{"compound": "BaCa8As2P4", "space_group": "P1", "method": "WC", "remark": "doubtful: it includes the strain energy of another functional's geometry", "BaCa₈As₆–BaCa₈P₆ mixing energy (R3̄ endmembers as reference) [meV per atom]": 1.527}
{"compound": "ZnInScSe₃", "space_group": "Cmcm, orthorhombic", "system": "biaxially strained by +1% in the (010) plane", "method": "PBEsol", "energy relative to the unstrained structure [meV per atom]": 1.255, "average of the two in-plane principal stresses (tension taken as positive) [GPa]": 0.848}
{"compound": "GaIrRuV", "space_group": "F4̄3m, cubic", "method": "LDA", "bulk modulus B_0 [GPa]": 279}
{"compound": "V₂Ba₂Se₂OF₂", "space_group": "I4/mmm, tetragonal", "system": "-1.5% strain applied along the [100] axis", "method": "SevenNet-0 (machine-learned potential)", "remark": "not the ground state", "average volume per atom [Å^3/atom]": 20}